Computed values

compound  space group  system  functional  remark  result
Ti2GeO6  Ibam  electrons  r²SCAN+SOC  -  S (600 K, doping 1e+18 cm⁻³) -776 μV K⁻¹; S (600 K, doping 1e+19 cm⁻³) -578 μV K⁻¹; S (600 K, doping 1e+20 cm⁻³) -382 μV K⁻¹; S (600 K, doping 1e+21 cm⁻³) -202 μV K⁻¹
Li₃YBi₂  No. 164  free holes  r²SCAN+SOC  The undoped crystal's own electrons and holes change the coefficient by 10 μV/K or more up to 10²⁰ per cm³ at 300 K, up to 10²⁰ at 600 K and up to 10²⁰ at 900 K, and the second set's often at heavier doping and lower temperature too. Those values, of which some even have their sign reversed, hang on the overlap, and on giving electrons and holes the same relaxation time. r2SCAN can close a real gap. HSE06 gives these bands no gap  S (600 K, doping 1e+18 cm⁻³) -24 μV K⁻¹; S (600 K, doping 1e+19 cm⁻³) -23 μV K⁻¹; S (600 K, doping 1e+20 cm⁻³) -6 μV K⁻¹; S (600 K, doping 1e+21 cm⁻³) 30 μV K⁻¹
Ba₂GeAs₂  No. 14  free holes  r²SCAN+SOC  The undoped crystal's own electrons and holes change the coefficient by 10 μV/K or more up to 10¹⁸ per cm³ at 600 K and up to 10¹⁹ at 900 K, and the second set's often at heavier doping and lower temperature too. Those values, of which some even have their sign reversed, hang on the gap, and on giving electrons and holes the same relaxation time. r2SCAN usually makes a gap too narrow. HSE06 gives these bands a gap of 0.91 eV  S (600 K, doping 1e+18 cm⁻³) 529 μV K⁻¹; S (600 K, doping 1e+19 cm⁻³) 404 μV K⁻¹; S (600 K, doping 1e+20 cm⁻³) 222 μV K⁻¹; S (600 K, doping 1e+21 cm⁻³) 90 μV K⁻¹
Sc₂Mo₃Si₄  No. 62  n-type carriers  r²SCAN+SOC  The undoped crystal's own electrons and holes change the coefficient by 10 μV/K or more up to 10²¹ per cm³ at 300 K, up to 10²¹ at 600 K and up to 10²¹ at 900 K, and the second set's often at heavier doping and lower temperature too. Those values, of which some even have their sign reversed, hang on the overlap, and on giving electrons and holes the same relaxation time. HSE06 gives these bands no gap  S (600 K, doping 1e+18 cm⁻³) -4 μV K⁻¹; S (600 K, doping 1e+19 cm⁻³) -5 μV K⁻¹; S (600 K, doping 1e+20 cm⁻³) -10 μV K⁻¹; S (600 K, doping 1e+21 cm⁻³) -54 μV K⁻¹
NaNdSe₂  No. 166  free holes  HSE  -  S (600 K, doping 1e+18 cm⁻³) 697 μV K⁻¹; S (600 K, doping 1e+19 cm⁻³) 499 μV K⁻¹; S (600 K, doping 1e+20 cm⁻³) 302 μV K⁻¹; S (600 K, doping 1e+21 cm⁻³) 124 μV K⁻¹
Ca3Si2O7  Ima2  electrons  r²SCAN+SOC  -  S (600 K, doping 1e+18 cm⁻³) -500 μV K⁻¹; S (600 K, doping 1e+19 cm⁻³) -304 μV K⁻¹; S (600 K, doping 1e+20 cm⁻³) -129 μV K⁻¹
Ba2ZnN2  I4/mmm  holes  HSE06+SOC  -  S (600 K, doping 1e+18 cm⁻³) 687 μV K⁻¹; S (600 K, doping 1e+19 cm⁻³) 490 μV K⁻¹; S (600 K, doping 1e+20 cm⁻³) 308 μV K⁻¹; S (600 K, doping 1e+21 cm⁻³) 163 μV K⁻¹
Sr₃BiN  No. 221  n-type carriers  r²SCAN+SOC  The undoped crystal's own electrons and holes change the coefficient by 10 μV/K or more up to 10¹⁸ per cm³ at 600 K and up to 10¹⁹ at 900 K, and the second set's often at heavier doping and lower temperature too. Those values hang on the gap, and on giving electrons and holes the same relaxation time. r2SCAN usually makes a gap too narrow. HSE06 gives these bands a gap of 0.58 eV  S (600 K, doping 1e+18 cm⁻³) -263 μV K⁻¹; S (600 K, doping 1e+19 cm⁻³) -298 μV K⁻¹; S (600 K, doping 1e+20 cm⁻³) -135 μV K⁻¹
BaZn₃V₂O₈(OH)₂  No. 166  free holes  r²SCAN+SOC  -  S (600 K, doping 1e+18 cm⁻³) 769 μV K⁻¹; S (600 K, doping 1e+19 cm⁻³) 571 μV K⁻¹; S (600 K, doping 1e+20 cm⁻³) 373 μV K⁻¹; S (600 K, doping 1e+21 cm⁻³) 178 μV K⁻¹
SrZrV2O8  C2/m  electrons  HSE06+SOC  -  S (600 K, doping 1e+18 cm⁻³) -624 μV K⁻¹; S (600 K, doping 1e+19 cm⁻³) -426 μV K⁻¹; S (600 K, doping 1e+20 cm⁻³) -233 μV K⁻¹; S (600 K, doping 1e+21 cm⁻³) -66 μV K⁻¹
PN₂H  No. 19  free holes  HSE06+SOC  -  S (600 K, doping 1e+18 cm⁻³) 631 μV K⁻¹; S (600 K, doping 1e+19 cm⁻³) 433 μV K⁻¹; S (600 K, doping 1e+20 cm⁻³) 241 μV K⁻¹; S (600 K, doping 1e+21 cm⁻³) 89 μV K⁻¹
CaZr₄O₉  No. 12  n-type carriers  r²SCAN+SOC  -  S (600 K, doping 1e+18 cm⁻³) -606 μV K⁻¹; S (600 K, doping 1e+19 cm⁻³) -408 μV K⁻¹; S (600 K, doping 1e+20 cm⁻³) -212 μV K⁻¹; S (600 K, doping 1e+21 cm⁻³) -42 μV K⁻¹
SbAsTe₃  No. 12  n-type carriers  r²SCAN+SOC  The undoped crystal's own electrons and holes change the coefficient by 10 μV/K or more up to 10¹⁸ per cm³ at 300 K, up to 10¹⁹ at 600 K and up to 10²⁰ at 900 K, and the second set's often at heavier doping and lower temperature too. Those values hang on the gap, and on giving electrons and holes the same relaxation time. r2SCAN usually makes a gap too narrow. HSE06 gives these bands a gap of 0.35 eV  S (600 K, doping 1e+18 cm⁻³) -65 μV K⁻¹; S (600 K, doping 1e+19 cm⁻³) -186 μV K⁻¹; S (600 K, doping 1e+20 cm⁻³) -166 μV K⁻¹; S (600 K, doping 1e+21 cm⁻³) -54 μV K⁻¹
ordered Ge₀.₅Si₀.₅S₂  No. 82  free holes  r²SCAN+SOC  -  S (600 K, doping 1e+18 cm⁻³) 781 μV K⁻¹; S (600 K, doping 1e+19 cm⁻³) 583 μV K⁻¹; S (600 K, doping 1e+20 cm⁻³) 386 μV K⁻¹; S (600 K, doping 1e+21 cm⁻³) 200 μV K⁻¹
TiCoP  No. 62  n-type carriers  r²SCAN+SOC  The undoped crystal's own electrons and holes change the coefficient by 10 μV/K or more up to 10²⁰ per cm³ at 300 K, up to 10²¹ at 600 K and up to 10²¹ at 900 K, and the second set's often at heavier doping and lower temperature too. Those values, of which some even have their sign reversed, hang on the overlap, and on giving electrons and holes the same relaxation time. r2SCAN can close a real gap. HSE06 gives these bands no gap  S (600 K, doping 1e+18 cm⁻³) -7 μV K⁻¹; S (600 K, doping 1e+19 cm⁻³) -7 μV K⁻¹; S (600 K, doping 1e+20 cm⁻³) -12 μV K⁻¹; S (600 K, doping 1e+21 cm⁻³) -42 μV K⁻¹
ZnBeGe₂N₄  No. 82  free holes  HSE06+SOC  -  S (600 K, doping 1e+18 cm⁻³) 709 μV K⁻¹; S (600 K, doping 1e+19 cm⁻³) 511 μV K⁻¹; S (600 K, doping 1e+20 cm⁻³) 318 μV K⁻¹; S (600 K, doping 1e+21 cm⁻³) 155 μV K⁻¹